Simulation summary

[r2SCAN] Y2PdZn (#123): field gradient Vzz (Zn) = 1.20 ×10²¹ V/m², field gradient's asymmetry (Zn) = 0.00, quadrupole coupling size (Zn) = 3.55 MHz, highest NQR line (Zn) = 1.07 MHz
[r2SCAN] Ba2Mg3In2 (C2/m): field gradient Vzz (Ba) = 9.52 ×10²¹ V/m², field gradient's asymmetry (Ba) = 0.53, quadrupole coupling size (Ba) = 54.3 MHz, highest NQR line (Ba) = 28.4 MHz, field gradient Vzz (In) = 7.34 ×10²¹ V/m², field gradient's asymmetry (In) = 0.17
[r2SCAN] Zr4RhZn (P4/mmm): field gradient Vzz (Rh) = -4.62 ×10²¹ V/m², field gradient's asymmetry (Rh) = 0.00, field gradient Vzz (Zn) = -1.40 ×10²¹ V/m², field gradient's asymmetry (Zn) = 0.00, quadrupole coupling size (Zn) = 4.12 MHz, highest NQR line (Zn) = 1.23 MHz
[r2SCAN+U] FeScF6 (Fm-3m): field gradient Vzz (Fe) = 0.00 ×10²¹ V/m², field gradient Vzz (Sc) = 0.00 ×10²¹ V/m², field gradient Vzz (F) = 9.17 ×10²¹ V/m², field gradient's asymmetry (F) = 0.00
[r2SCAN] MnFe2Pt5 (Cmmm): field gradient Vzz (Mn) = 3.00 ×10²¹ V/m², field gradient's asymmetry (Mn) = 0.71, quadrupole coupling size (Mn) = 24.0 MHz, highest NQR line (Mn) = 6.65 MHz, field gradient Vzz (Fe) = 1.69 ×10²¹ V/m², field gradient's asymmetry (Fe) = 0.07
[r2SCAN+rVV10] Sn4Te3S (#31): field gradient Vzz (S) = 1.77 ×10²¹ V/m², field gradient's asymmetry (S) = 0.37, quadrupole coupling size (S) = 2.98 MHz, highest NQR line (S) = 1.52 MHz
[r2SCAN+U] SrAg2CrF8 (#10): field gradient Vzz (Cr) = 1.39 ×10²¹ V/m², field gradient's asymmetry (Cr) = 0.17, quadrupole coupling size (Cr) = 5.03 MHz, highest NQR line (Cr) = 2.53 MHz
[r2SCAN] ScB2C (#55): field gradient Vzz (Sc) = -2.12 ×10²¹ V/m², field gradient's asymmetry (Sc) = 0.16, quadrupole coupling size (Sc) = 11.3 MHz, highest NQR line (Sc) = 2.41 MHz, field gradient Vzz (C) = 1.08 ×10²¹ V/m², field gradient's asymmetry (C) = 0.21
[r2SCAN+rVV10] Ca5PbCl12 (C2/m): field gradient Vzz (Pb) = 10.8 ×10²¹ V/m², field gradient's asymmetry (Pb) = 0.00
[r2SCAN] NaMgAlCl6 (P-31c): field gradient Vzz (Cl) = 9.48 ×10²¹ V/m², field gradient's asymmetry (Cl) = 0.95, quadrupole coupling size (Cl) = 18.7 MHz, highest NQR line (Cl) = 10.7 MHz
[r2SCAN] La2CoAl4Ge2 (#139): field gradient Vzz (La) = 5.52 ×10²¹ V/m², field gradient's asymmetry (La) = 0.00, quadrupole coupling size (La) = 27.5 MHz, highest NQR line (La) = 5.89 MHz, field gradient Vzz (Co) = 0.94 ×10²¹ V/m², field gradient's asymmetry (Co) = 0.00
[r2SCAN] Cu6Zn8Al (#148): field gradient Vzz (Cu) = -1.64 ×10²¹ V/m², field gradient's asymmetry (Cu) = 0.42, quadrupole coupling size (Cu) = 8.73 MHz, highest NQR line (Cu) = 4.49 MHz, field gradient Vzz (Al) = 4.31 ×10²¹ V/m², field gradient's asymmetry (Al) = 0.00
[r2SCAN+rVV10] Ba6As3N (R-3): field gradient Vzz (As) = 3.51 ×10²¹ V/m², field gradient's asymmetry (As) = 0.62, quadrupole coupling size (As) = 26.4 MHz, highest NQR line (As) = 14.0 MHz
[r2SCAN] MgIrSn3 (#12): field gradient Vzz (Mg) = 2.72 ×10²¹ V/m², field gradient's asymmetry (Mg) = 0.73, quadrupole coupling size (Mg) = 13.1 MHz, highest NQR line (Mg) = 3.61 MHz
[r2SCAN] TiRh5P (P4/mmm): field gradient Vzz (Ti) = -1.20 ×10²¹ V/m², field gradient's asymmetry (Ti) = 0.00, quadrupole coupling size (Ti) = 7.19 MHz, highest NQR line (Ti) = 1.54 MHz, field gradient Vzz (P) = 1.94 ×10²¹ V/m², field gradient's asymmetry (P) = 0.00
[r2SCAN] Ba2GaAl2 (C2/m): field gradient Vzz (Ga) = 4.92 ×10²¹ V/m², field gradient's asymmetry (Ga) = 0.61, quadrupole coupling size (Ga) = 20.4 MHz, highest NQR line (Ga) = 10.8 MHz